First-principles data

| formula | space group | case | theory | result |
|---|---|---|---|---|
| NbMo₄ | I4/m | - | SevenNet-0 (machine-learned potential) | shear modulus (Hill average) 32.27 GPa; Young's modulus (Hill average) 92.49 GPa; elastic constant C11 273.4 GPa; elastic constant C12 206.4 GPa; elastic constant C13 205.8 GPa; elastic constant C33 294.2 GPa |
| Pu₂Ir₃Rh₃B₄ | P6/mmm | periodic 1/1 multilayer | PET-OMat-S (machine-learned potential) | shear modulus (Hill average) 119.2 GPa; Young's modulus (Hill average) 303.4 GPa; elastic constant C11 382.3 GPa; elastic constant C12 139.4 GPa; elastic constant C13 147.5 GPa; elastic constant C33 370.6 GPa |
| YLuTa₂N₄ | P6̄m2 | periodic 2/2 multilayer | MACE-MPA-0 (machine-learned potential) | shear modulus (Hill average) 174.3 GPa; Young's modulus (Hill average) 436.3 GPa; Poisson's ratio (Hill average) 0.252; longitudinal speed of sound in a polycrystal 6.601 km/s; transverse speed of sound in a polycrystal 3.804 km/s; elastic Debye temperature 553.2 K |
| TiNbMoRu₄Ag | P4mm | periodic 2/2 multilayer | PET-MAD-S 1.6 (machine-learned potential) | shear modulus (Hill average) 89.23 GPa; Young's modulus (Hill average) 232.8 GPa; Poisson's ratio (Hill average) 0.304; longitudinal speed of sound in a polycrystal 5.531 km/s; transverse speed of sound in a polycrystal 2.934 km/s; elastic Debye temperature 395.9 K |
| LaPd₂SbP | P4/nmm | - | PET-OMat-S (machine-learned potential) | shear modulus (Hill average) 32.93 GPa; Young's modulus (Hill average) 89.31 GPa; elastic constant C11 146.9 GPa; elastic constant C12 82.51 GPa; elastic constant C13 78.61 GPa; elastic constant C33 157.3 GPa |
| Nb3TaTiMo2 | R3m | 1 + 1 superlattice | PET-OMat-S (machine-learned potential) | shear modulus (Hill average) 31.03 GPa; Young's modulus (Hill average) 88.00 GPa; highest zone-centre vibration of the computed cell 226.3 cm⁻¹; Poisson's ratio (Hill average) 0.418; longitudinal speed of sound in a polycrystal 4.789 km/s; transverse speed of sound in a polycrystal 1.797 km/s |
| Cu2TlInSe4 | P2221 | 2 + 2 superlattice | PET-OMat-S (machine-learned potential) | shear modulus (Hill average) 19.25 GPa; Young's modulus (Hill average) 51.16 GPa; Poisson's ratio (Hill average) 0.329; longitudinal speed of sound in a polycrystal 3.521 km/s; transverse speed of sound in a polycrystal 1.777 km/s; elastic Debye temperature 200.3 K |
| FeCoPt₂ | Pmm2 | - | EAM (force field) | shear modulus (Hill average) 61.90 GPa; Young's modulus (Hill average) 169.8 GPa; highest zone-centre vibration of the computed cell 247.9 cm⁻¹; Poisson's ratio (Hill average) 0.372; longitudinal speed of sound in a polycrystal 4.319 km/s; transverse speed of sound in a polycrystal 1.950 km/s |
| Nb₂CoIrNi₈ | Pmn2₁ | periodic 2/2 multilayer | PET-OMat-S (machine-learned potential) | shear modulus (Hill average) 108.9 GPa; Young's modulus (Hill average) 280.6 GPa; Poisson's ratio (Hill average) 0.288; longitudinal speed of sound in a polycrystal 5.958 km/s; transverse speed of sound in a polycrystal 3.249 km/s; elastic Debye temperature 469.2 K |
| SrMgNiPdSi₂ | P2/m | periodic 1/1 multilayer | SevenNet-0 (machine-learned potential) | shear modulus (Hill average) 26.88 GPa; Young's modulus (Hill average) 72.43 GPa; Poisson's ratio (Hill average) 0.347; longitudinal speed of sound in a polycrystal 4.823 km/s; transverse speed of sound in a polycrystal 2.333 km/s; elastic Debye temperature 294.2 K |
| InBiTeSe | P3m1 | periodic 3/3 multilayer | GGA-PBEsol | shear modulus (Hill average) 24.16 GPa; Young's modulus (Hill average) 60.45 GPa; Poisson's ratio (Hill average) 0.251; longitudinal speed of sound in a polycrystal 3.124 km/s; transverse speed of sound in a polycrystal 1.801 km/s; elastic Debye temperature 192.5 K |
| Cu₂ScAlO₄ | R3̄m | periodic 1/1 multilayer | MACE-MPA-0+D3(BJ) (machine-learned potential) | shear modulus (Hill average) 54.10 GPa; Young's modulus (Hill average) 144.7 GPa; elastic constant C11 214.2 GPa; elastic constant C12 79.61 GPa; elastic constant C13 98.93 GPa; elastic constant C33 423.7 GPa |